iridium beryllium boride (IrBeB3) (Pmn21, No. 31)
functional: r2SCAN with the gap of HSE06, with independent particles
max. principal RI (λ = 1550 nm): 3.57

BeB2C2 (Pmmn)
functional: r2SCAN with the gap of HSE06, with independent particles
max. principal RI (λ = 1550 nm): 2.90

MoAsTe2 (P-3m1, No. 164)
functional: r2SCAN+rVV10 with the gap of HSE06, with independent particles
max. principal RI (λ = 1550 nm): 4.14

Zn2AsP (P212121, No. 19)
functional: r2SCAN+rVV10 with the gap of HSE06, with independent particles
max. principal RI (λ = 1550 nm): 3.98

Al2SbAs (P-4m2, No. 115)
functional: r2SCAN+rVV10 with the gap of HSE06, with independent particles
max. principal RI (λ = 1550 nm): 3.10

MgCd2GeTe2Se2 (P3m1, No. 156)
functional: r2SCAN+rVV10 with the gap of HSE06, with independent particles
max. principal RI (λ = 1550 nm): 3.75

AgCu2PSe4 (I-42m, No. 121)
functional: r2SCAN with the gap of HSE06, with independent particles
max. principal RI (λ = 1550 nm): 3.09

Cd4Te3Se (P-43m, No. 215)
functional: r2SCAN+rVV10 with the gap of HSE06, with independent particles
max. principal RI (λ = 1550 nm): 2.69

W4As2Se11 (P3)
functional: r2SCAN+rVV10 with the gap of HSE06, with independent particles
max. principal RI (λ = 1550 nm): 3.33

boron antimonide (F-43m, No. 216)
functional: r2SCAN with the gap of HSE06, with independent particles
max. principal RI (λ = 1550 nm): 3.12

MoSi2N4 (P63/mmc)
functional: r2SCAN+rVV10 with the gap of HSE06, with independent particles
max. principal RI (λ = 1550 nm): 2.89

silver mercury gallium sulfide (AgHg2GaS4) (I-42m, No. 121)
functional: r2SCAN with the gap of HSE06, with independent particles
max. principal RI (λ = 1550 nm): 2.72

CuGaGeSiP4 (I-4)
functional: r2SCAN with the gap of HSE06, with independent particles
max. principal RI (λ = 1550 nm): 3.38

Ag2Zn2GeSiTe6 (P21, No. 4)
functional: r2SCAN with the gap of HSE06, with independent particles
max. principal RI (λ = 1550 nm): 3.07

mercury molybdenum selenide (HgMo3Se6) (C2/m, No. 12)
functional: r2SCAN+rVV10 with the gap of HSE06, with independent particles
max. principal RI (λ = 1550 nm): 4.03

WBSe3 (P-3m1, No. 164)
functional: r2SCAN+rVV10 with the gap of HSE06, with independent particles
max. principal RI (λ = 1550 nm): 3.43

Li3Zr2TiRh3Sn2Ge (I-4m2, No. 119)
functional: r2SCAN+rVV10 with the gap of HSE06, with independent particles
max. principal RI (λ = 1550 nm): 4.20

W6B2Se6S9 (P31m, No. 157)
functional: r2SCAN+rVV10 with the gap of HSE06, with independent particles
max. principal RI (λ = 1550 nm): 3.42

OsBeGe (I4mm)
functional: r2SCAN with the gap of HSE06, with independent particles
max. principal RI (λ = 1550 nm): 4.01

VTcN4H4 (Pmma, No. 51)
functional: r2SCAN+rVV10 with the gap of HSE06, with independent particles
max. principal RI (λ = 1550 nm): 3.43

Cd3Ge2Te3Se2 (R3m, No. 160)
functional: r2SCAN+rVV10 with the gap of HSE06, with independent particles
max. principal RI (λ = 1550 nm): 4.00

α-rhombohedral elemental boron
functional: r2SCAN with the gap of HSE06, with independent particles
max. principal RI (λ = 1550 nm): 3.09

Zn12GaAl3Sb8Te10 (P1, No. 1), gap: HSE06, wavelength: 1550, height: 310
functional: r2SCAN+rVV10 with the gap of HSE06, with independent particles
max. principal RI (λ = 1550 nm): 3.12

In6Te11Se4 (Cm, No. 8)
functional: r2SCAN+rVV10 with the gap of HSE06, with independent particles
max. principal RI (λ = 1550 nm): 3.75